DFT results

an NbOI2-type monolayer of NbOClBr (Cl above, Br below), relaxed from a polar start by LDA (remark: not checked against measurements) → lattice vector length along the metal-oxygen chain axis 3.817 Å, cell length along the halogen-bridged axis 6.754 Å, geometric thickness (between the outermost planes of atomic centers) 4.00 Å, metal dimerization Δ = d_long − d_short of the M–M distances across the halogen bridges 0.868 Å, 2D polarization (in-plane) 55 pC/m, electrostatic potential jump across the slab, top minus bottom vacuum -0.432 V
1L-NbOI2 (NbOI2-type), under -2% uniaxial strain along the halogen-bridged direction, M–O chain axis clamped, relaxed from polar starting geometry by PBEsol (remark: not checked against measurements) → lattice vector length along the metal-oxygen chain axis 3.860 Å, cell length along the halogen-bridged axis 7.317 Å, geometric thickness (between the outermost planes of atomic centers) 4.59 Å, metal dimerization Δ = d_long − d_short of the M–M distances across the halogen bridges 1.201 Å, 2D polarization (in-plane) 52 pC/m, effective charge per metal atom averaged over the polar displacement 10.4 e
an NbOI2-type monolayer of ZrOI2, relaxed from a polar start by PBEsol (remark: not checked against measurements; it has no polar well) → lattice vector length along the metal-oxygen chain axis 3.973 Å, cell length along the halogen-bridged axis 8.175 Å, geometric thickness (between the outermost planes of atomic centers) 4.17 Å, metal dimerization Δ = d_long − d_short of the M–M distances across the halogen bridges 0.000 Å
monolayer TiOI2 in the NbOI2 structure, initialized with a polar distortion and relaxed by r2SCAN (remark: not checked against measurements) → lattice vector length along the metal-oxygen chain axis 3.837 Å, cell length along the halogen-bridged axis 7.868 Å, geometric thickness (between the outermost planes of atomic centers) 3.98 Å, metal dimerization Δ = d_long − d_short of the M–M distances across the halogen bridges 0.000 Å, 2D polarization (in-plane) 196 pC/m, effective charge per metal atom averaged over the polar displacement 8.3 e